{"compound": "Cu2HfSe3", "space_group": "P21/m", "system": "sheet, 1 layer", "method": "LDA", "remark": "doubtful: it includes the strain energy of another functional's geometry", "enthalpy of formation [eV per atom]": -0.7}
{"compound": "In3Ga2PSb4", "space_group": "R3m", "system": "(11-20)-oriented surface, 6.6 Å film", "method": "PBEsol", "CBM depth below vacuum [eV]": 4.6}
{"compound": "BaPt4B4", "space_group": "I4/m", "system": "(001) surface, 7.0 Å film", "method": "mBEEF", "remark": "doubtful: the cells may differ in a second way, such as a distortion that only some of them made, so their differences needn't come from the stated change", "electronic density of states near the Fermi level (within about 0.2 eV) [states/eV per atom]": 0.172}
{"compound": "Na3CrCl6", "space_group": "P-31c", "method": "r2SCAN", "cell length a [Å]": 6.798, "c [Å]": 12.04}
{"compound": "In4Ga3As7", "space_group": "P1", "method": "HISS", "computed largest gap near EF [eV]": 1.073, "computed energy gap between occupied and unoccupied states [eV]": 1.073}
{"compound": "Ta2Nb2SeS11", "space_group": "Pm", "method": "vdW-DF-C09", "remark": "doubtful: it includes the strain energy of another functional's geometry", "mixing energy relative to Ta4SeS11 and Nb4SeS11 in the Pm structure [meV per atom]": -2.888}
{"compound": "Pt4S2Se3Te3", "space_group": "Cm", "method": "rVV10", "electronic density of states near the Fermi level (within about 0.4 eV) [states/eV per atom]": 0.368}
{"compound": "ZrTiGe2O8", "space_group": "I-4", "method": "PBEsol", "G_VRH [GPa]": 75.45, "VRH-averaged elastic modulus E [GPa]": 203.0, "mixing energy relative to ZrGeO4 and TiGeO4 in the I41/a structure [meV per atom]": 16.47, "νH": 0.345, "longitudinal sound speed in the polycrystalline material [km s⁻¹]": 7.441, "polycrystalline transverse sound velocity [km s⁻¹]": 3.618}
{"compound": "Ru2CoAl3", "space_group": "I4/mmm", "system": "Fe substituting for Co, 12.5% Fe", "method": "r2SCAN", "remark": "doubtful", "electronic density of states near the Fermi level (within about 0.4 eV) [states/eV per atom]": 0.491, "spin polarization around the Fermi energy [%]": -4.03, "total magnetization of the cell [Bohr magnetons]": 2.799, "maximum atom-resolved spin moment [Bohr magnetons]": 2.933}
{"compound": "RbAlPH", "space_group": "P6_3mc", "method": "PET-OMat-S (machine-learned potential)", "cell volume per atom [Å3/atom]": 22}
{"compound": "Li2ZnGeO4 (lithium zinc germanate)", "space_group": "Pmn2_1", "method": "rigid-ion Morse (force field)", "remark": "without LO-TO splitting", "highest Γ-point phonon frequency [cm-1]": 858}
{"compound": "TiIrPt2", "space_group": "P4/mmm", "method": "HSE06", "electronic density of states near the Fermi level (within about 0.4 eV) [states/eV per atom]": 0.416}
{"compound": "Ca2MgPt4Al3", "space_group": "P-4m2", "system": "Zn substituting for Mg, 1 in 4", "method": "HSE06", "substitution energy E_sub [eV]": 0.1}
{"compound": "ScZrAuZn", "space_group": "P4mm", "system": "tantalum substitutional on zirconium, 1 in 8", "method": "PBEsol", "cell length a [Å]": 3.281, "c [Å]": 6.789, "mean distance between the dopant and its 14 nearest neighbours [Å]": 3.055, "volume change per atom [%]": -0.813}
{"compound": "scheelite rubidium perrhenate", "system": "(001)-oriented surface, 9.7 Å film", "method": "HSE06", "CBM depth below vacuum [eV]": 2.7}
{"compound": "tetragonal antiperovskite Li2HOCl", "system": "neutral vacant lithium site, 40-atom cell", "method": "r2SCAN+D4", "computed largest gap near EF [eV]": 6.009, "computed energy gap between occupied and unoccupied states [eV]": 0.000}
{"compound": "Sc3In3TiSe8", "space_group": "R-3m", "system": "phosphorus substitutional on selenium (next to 2 Sc and 1 Ti), 12.5% P", "method": "optB88-vdW", "computed energy gap between occupied and unoccupied states [eV]": 0.000}
{"compound": "Ir2RhPt", "space_group": "P4/mmm", "system": "neutral platinum on the iridium site, 32-atom cell", "method": "HSE12s", "electronic density of states near the Fermi level (within about 0.4 eV) [states/eV per atom]": 0.991}
{"compound": "Pd4Mg3Al", "space_group": "Im-3m", "method": "r2SCAN", "cell volume per atom [Å3/atom]": 15}
{"compound": "Cu3VS2Te2", "space_group": "Cmm2", "system": "neutral vanadium on the tellurium site, 32-atom cell", "method": "r2SCAN", "average outward relaxation of the first-neighbor shell around the defect [Å]": 0.010, "maximum atomic displacement in the host lattice [Å]": 0.155}
{"compound": "CdSbO2Cl", "space_group": "P2_1/m", "system": "(010)-oriented surface, 8.0 Å film", "method": "HISS+SOC", "computed minimum direct energy gap [eV]": 3.955}
{"compound": "ScZrGa4", "space_group": "Imm2", "system": "(010) surface, 6.6 Å film", "method": "HSE06", "remark": "doubtful: it includes the strain energy of another functional's geometry", "surface energy σ [J/m2]": 1.6}
{"compound": "Sc4Pt2AgCu", "space_group": "R-3m", "system": "neutral vacant copper site, 32-atom cell, from the pure elements", "method": "HSE06", "remark": "doubtful: it includes the strain energy of another functional's geometry", "defect formation energy [eV]": 0.6}
{"compound": "Ni4Cu3Al7", "space_group": "Amm2", "system": "zinc substitutional on nickel (site 3 of 4), 25% Zn", "method": "LDA", "electronic density of states near the Fermi level (within about 0.4 eV) [states/eV per atom]": 0.300}